First-principles data

6R-tantalum disulfide (No. 160), Ce_Ta (site 2 of 2), 1 in 8 by r²SCAN+D3(BJ) → density of states within about 0.4 eV of the Fermi energy 0.534 states/eV per atom
ZrTaV₄ (No. 216), neutral vanadium antisite on the Ta site, 24-atom cell by r²SCAN+rVV10 → density of states within about 0.4 eV of the Fermi energy 1.686 states/eV per atom
SrInSn4 (Immm), neutral Sr vacancy, 24-atom cell by HSE06 → density of states within about 0.4 eV of the Fermi energy 0.393 states/eV per atom
La₂ScPt₃Si₄ (No. 115), neutral Sc_Pt (4-fold site), 30-atom cell by PBEsol → density of states within about 0.4 eV of the Fermi energy 0.447 states/eV per atom
Zr₃Ir₂RhAl₃ (No. 157), neutral Al_Zr, 27-atom cell by r²SCAN+SOC → density of states within about 0.4 eV of the Fermi energy 0.525 states/eV per atom
CaZn₂Al₂ (No. 67) by BEEF-vdW → density of states within about 0.4 eV of the Fermi energy 0.346 states/eV per atom
Ru₂Al₃ (No. 139), Au_Al (next to 6 Al and 8 Ru), 1 in 15 by v2-sregTM → density of states within about 0.4 eV of the Fermi energy 0.288 states/eV per atom
Ba₂Au₅Ge₃ (No. 115), neutral Vac_Au (site 2 of 4), 30-atom cell by HSE06 → density of states within about 0.4 eV of the Fermi energy 0.287 states/eV per atom
CaLaRh2Sn4 (P-1) by r2SCAN → density of states within about 0.4 eV of the Fermi energy 0.398 states/eV per atom, excess enthalpy over a mechanical mixture of Cmcm CaRhSn₂ and Cmcm LaRhSn₂ 2.447 meV per atom
HfZr₄C₅ (No. 12) by HSE06 → density of states within about 0.4 eV of the Fermi energy 0.107 states/eV per atom
Au₂In₃Sn (No. 115), neutral Vac_In (site 1 of 3), 24-atom cell by r2SCAN → density of states within about 0.4 eV of the Fermi energy 0.327 states/eV per atom
Co₄PdPt₄Ni₄ (No. 87) by PBEsol → density of states within about 0.4 eV of the Fermi energy 1.194 states/eV per atom, spin polarization around the Fermi energy -56.38 %, max. atomic spin moment ms 1.826 μB, excess enthalpy over a mechanical mixture of I4/m Co₄Pt₅Ni₄ and I4/m Co₄Pd₅Ni₄ -14.39 meV per atom
Cr₃Si (trichromium silicide) (No. 223), Nb_Si, 1 in 8 by LDA → density of states within about 0.4 eV of the Fermi energy 0.763 states/eV per atom
Mg₂RhGa (No. 194), neutral Ga_Rh, 32-atom cell by r²SCAN+SOC → density of states within about 0.4 eV of the Fermi energy 0.412 states/eV per atom
Ca2TiPt3Si4 (P-4m2) by LDA → density of states within about 0.4 eV of the Fermi energy 0.484 states/eV per atom
AgPd₇Al (No. 44) by r2SCAN → density of states within about 0.4 eV of the Fermi energy 0.828 states/eV per atom, excess enthalpy over a mechanical mixture of I4/mmm Pd₈Al and I4/mmm Ag₈Al -24.39 meV per atom